Computed values

- zinc-blende indium phosphide, Cr substituting for In, net spin 3 μB at charge 0 and 4 μB at charge -1: DD-r2SCAN + one-dimensional multiphonon theory with HSE06 coupling (remark: from an extrapolated curve; other routes probably dominate; such values missed their lab check badly, and real capture can be far faster) direct multiphonon capture cross-section at 300 K (electron capture at charge 0) 4.8e-22 cm², direct multiphonon capture cross-section at 300 K (hole capture at charge -1) 8.9e-24 cm²
- cassiterite (tin dioxide), C substituting for O, net spin 0 μB at charge +4 and 1 μB at charge +3, in a metastable form at charge +4 and +3: r2SCAN + one-dimensional multiphonon theory with HSE06 coupling (remark: it has rearranged away from the named sites; one charge is never the lowest (negative U); the same atoms are lower as another defect; from an extrapolated curve; such values missed their lab check badly, and real capture can be far faster) direct multiphonon capture cross-section at 300 K (electron capture at charge +4) 4.3e-14 cm²
- cubic BAs in F-43m, interstitial H, net spin 1 μB at charge 0 and 0 μB at charge -1, in a metastable form at charge -1: DD-r2SCAN + one-dimensional multiphonon theory with HSE06 coupling (remark: such values missed their lab check badly, and real capture can be far faster) direct multiphonon capture cross-section at 300 K (electron capture at charge 0) 3.7e-16 cm²
- tetragonal SrTiO3 in I4/mcm, Cd on Ti's site, net spin 1 μB at charge +1 and 0 μB at charge 0, in a metastable form at charge 0: DD-r2SCAN + one-dimensional multiphonon theory with HSE06 coupling (remark: depends on the cell's size; may include a distortion of the host itself; other routes probably dominate; such values missed their lab check badly, and real capture can be far faster) direct multiphonon capture cross-section at 300 K (electron capture at charge +1) 6.3e-20 cm²
- 4H-silicon carbide, C vacancy neighboring vanadium substituting for Si, on the hexagonal site of C and the hexagonal site of Si, net spin 1 μB at charge 0 and 0 μB at charge -1: HISS + one-dimensional multiphonon theory with HSE06 coupling (remark: the spin is unsure; the carrier changes its orbital on the way; from an extrapolated curve; other routes probably dominate; such values missed their lab check badly, and real capture can be far faster) direct multiphonon capture cross-section at 300 K (hole capture at charge -1) 1.5e-21 cm²
- zircon-type hafnium silicate, Fe substituting for Hf, net spin 7 μB at charge +1 and 6 μB at charge 0, in a metastable form at charge 0: HSE06 + one-dimensional multiphonon theory (remark: the carrier changes its orbital on the way; from an extrapolated curve; such values missed their lab check badly, and real capture can be far faster) direct multiphonon capture cross-section at 300 K (hole capture at charge 0) 1.6e-17 cm², direct multiphonon capture cross-section at 150 K (hole capture at charge 0) 1.4e-18 cm², direct multiphonon capture cross-section at 450 K (hole capture at charge 0) 4.8e-17 cm², direct multiphonon capture coefficient at 300 K (hole capture at charge 0) 1e-10 cm³/s, activation energy of the capture cross-section near 300 K (hole capture at charge 0) 0.08 eV
- monoclinic ZrO2 in P21/c, Fe on Zr's site, net spin 5 μB at charge +1 and 4 μB at charge 0: DD-r2SCAN + one-dimensional multiphonon theory with HSE06 coupling (remark: the spin is unsure; a lower electronic state was found; the host also self-traps holes; from an extrapolated curve; near or past the s-wave limit, so it only shows fast capture; such values missed their lab check badly, and real capture can be far faster) direct multiphonon capture cross-section at 300 K (hole capture at charge 0) 4.6e-14 cm²
- β-silicon nitride, Hf substituting for Si neighboring Ge substituting for Si, net spin 1 μB at charge -1 and 0 μB at charge -2, in a metastable form at charge -1: HSE06 + one-dimensional multiphonon theory (remark: it has rearranged away from the named sites; one charge is never the lowest (negative U); one vibration describes it poorly; other routes probably dominate; depends on where the coupling is taken; such values missed their lab check badly, and real capture can be far faster) direct multiphonon capture cross-section at 300 K (hole capture at charge -2) 7.4e-20 cm², direct multiphonon capture cross-section at 150 K (hole capture at charge -2) 1e-19 cm², direct multiphonon capture cross-section at 450 K (hole capture at charge -2) 8.3e-20 cm², direct multiphonon capture coefficient at 300 K (hole capture at charge -2) 8.5e-13 cm³/s, activation energy of the capture cross-section near 300 K (hole capture at charge -2) 0.00 eV
- quartz (silica) in P3<sub>2</sub>21, No. 154, Zr substituting for Si neighboring Ge substituting for Si, net spin 0 μB at charge 0 and 1 μB at charge -1: HISS + one-dimensional multiphonon theory with HSE06 coupling (remark: the same atoms are lower as another defect; the pair isn't bound at some charges; one vibration describes it poorly; from an extrapolated curve; such values missed their lab check badly, and real capture can be far faster) direct multiphonon capture cross-section at 300 K (electron capture at charge 0) 5.9e-21 cm²
- diamond cubic silicon, substitutional As dopant neighboring a substitutional As dopant, net spin 0 μB at charge +2 and 1 μB at charge +1: r2SCAN + one-dimensional multiphonon theory with HSE06 coupling (remark: the pair isn't bound at some charges; from an extrapolated curve; other routes probably dominate; such values missed their lab check badly, and real capture can be far faster) direct multiphonon capture cross-section at 300 K (hole capture at charge +1) 1.4e-22 cm²
- HZO in Pc, No. 7, H interstitial neighboring Ta substituting for Hf, net spin 1 μB at charge +1 and 0 μB at charge 0, in a metastable form at charge +1: HSE06 + one-dimensional multiphonon theory (remark: one charge is never the lowest (negative U); a lower electronic state was found; one vibration describes it poorly; other routes probably dominate; such values missed their lab check badly, and real capture can be far faster) direct multiphonon capture cross-section at 300 K (electron capture at charge +1) 5.2e-15 cm², direct multiphonon capture cross-section at 150 K (electron capture at charge +1) 2.5e-15 cm², direct multiphonon capture coefficient at 300 K (electron capture at charge +1) 4.5e-08 cm³/s, activation energy of the capture cross-section near 300 K (electron capture at charge +1) 0.04 eV
- InGaZnO4 in P2/m, Li on Zn's site next to Si on Ga's site, with its cations ordered, net spin 1 μB at charge +1 and 0 μB at charge 0: HISS + one-dimensional multiphonon theory with HSE06 coupling (remark: from an extrapolated curve; such values missed their lab check badly, and real capture can be far faster) direct multiphonon capture cross-section at 300 K (hole capture at charge 0) 6.3e-17 cm²